| formula | case | theory | binding energy of occupied level 1, counted from the highest, with levels of like energy grouped [eV] | binding energy of occupied level 2, counted from the highest, with levels of like energy grouped [eV] | binding energy of occupied level 3, counted from the highest, with levels of like energy grouped [eV] | binding energy of occupied level 4, counted from the highest, with levels of like energy grouped [eV] | binding energy of occupied level 5, counted from the highest, with levels of like energy grouped [eV] | binding energy of occupied level 6, counted from the highest, with levels of like energy grouped [eV] |
|---|---|---|---|---|---|---|---|---|
| gaseous SiCl2(C2H4) | name: dichloro(ethylene)silicon | G0W0@ωB97X-D3(BJ)//ωB97X-D3(BJ) | 9.7 | 11.1 | 12.1 | 12.4 | 13.1 | 13.3 |